Crystal & Space group & Theory & Remark & E$_{form}$ [eV/atom] \\
\hline
Ti-Ta-Cu compound Ti$_2$TaCu$_3$ & P2/m, No. 10 & HSE06 hybrid DFT & - & 0.10 \\
Cd2Hg2ZnS5 & I-4m2 & MACE-MPA-0 (machine-learned potential) & - & -0.46 \\
Ba2GeI6 & R-3m & PET-OMAD-S+D3(BJ) (machine-learned potential) & - & -1.55 \\
Mg$_4$Hg$_2$TeS$_5$ & P1, No. 1 & PET-OMAD-S (machine-learned potential) & - & -0.91 \\
hafnium zirconium tantalum nitride Hf$_2$ZrTaN$_4$ & Pmm2, No. 25 & PET-MAD-S 1.6 (machine-learned potential) & - & -1.78 \\
TiCr$_2$SiC$_4$ & P3m1, No. 156 & DFT-LDA & doubtful: it includes the strain energy of another functional's geometry & 0.20 \\
LaScCu2 & Fm-3m, #225 & DFT-LDA & - & -0.09 \\
CuAl2-type CuIn$_2$ & I4/mcm, No. 140 & optB86b-vdW & - & 0.01 \\
Mg-Ni-Cu compound MgNiCu & Imma, No. 74 & DFT (PBEsol) & - & -0.16 \\
Cu3VS2Te2 & Cmm2 & r²SCAN+SOC & doubtful: it includes the strain energy of another functional's geometry & -0.51 \\
Cu$_2$CaGeTe$_4$ & I$\bar{4}$2m, No. 121 & PET-OMAD-S (machine-learned potential) & - & -0.33 \\
Nb-Cr compound Nb$_4$Cr & I4/m, No. 87 & RPA@r²SCAN & doubtful: it includes the strain energy of another functional's geometry & 0.07 \\
Sr-Au-Zn compound SrAuZn$_3$ & I4mm, No. 107 & vdW-DF2 & - & -0.51 \\
cadmium mercury zinc telluride CdHgZn$_2$Te$_4$ & P3m1, No. 156 & HSE06 hybrid DFT & - & -0.51 \\
Ti2MoCu & Fm-3m & r2SCAN meta-GGA & - & -0.12 \\
scandium yttrium nitride Sc$_4$YN$_5$ & Immm, No. 71 & PET-OMAD-S (machine-learned potential) & - & -2.02 \\
zirconium arsenide Zr$_2$As & P$\bar{6}$2m, No. 189 & BEEF-vdW & - & -0.86 \\
Ga$_3$AlP$_2$N$_2$ & Pm, No. 6 & TM & - & -0.44 \\
rubidium thallium barium bromide RbTlBa$_2$Br$_6$ & R3, No. 146 & r2SCAN meta-GGA & - & -2.18 \\
Al$_4$AsTe$_3$ & I4/mmm, No. 139 & r2SCAN meta-GGA & - & -0.21 \\
hafnium(IV) telluride & I4/mmm, No. 139 & r²SCAN+rVV10 & - & -0.29 \\
Ru-Cu-Al compound RuCu$_3$Al$_4$ & P4/mmm, No. 123 & DFT (PBEsol) & - & -0.36 \\
potassium tantalum selenide KTaSe$_2$ & P$\bar{6}$m2, No. 187 & SCAN & doubtful: it includes the strain energy of another functional's geometry & -1.01 \\
cesium rubidium osmium oxide CsRbOsO$_4$ & I$\bar{4}$, No. 82 & r²SCAN+D3(BJ)-ATM & doubtful: it includes the strain energy of another functional's geometry & -1.50 \\
HPbOI & C2/m & r²SCAN+rVV10 & - & -1.17 \\
InAsSb2Se2Te4 & Pm & DFT-LDA & doubtful: it includes the strain energy of another functional's geometry & -0.14 \\
PbZn$_4$Te$_3$Se$_2$ & C2/m, No. 12 & DFT (PBEsol) & - & -0.25 \\
gold gallium telluride AuGaTe$_2$ & P1, No. 1 & HSE06+D3(BJ) & - & -0.17 \\
Sc-Zn-Ga-Al compound ScZn$_2$GaAl & Imm2, No. 44 & PET-OMat-S (machine-learned potential) & - & -0.30 \\
titanium mercury chloride Ti$_2$HgCl$_4$ & C2/m, No. 12 & r²SCAN+D3(BJ) & - & -1.52 \\
MgZn$_3$Se$_3$Te & Pmm2, No. 25 & r²SCAN+rVV10 & doubtful: it includes the strain energy of another functional's geometry & -0.88 \\
AgBO2 & C2/m & r2SCAN meta-GGA & - & -1.63 \\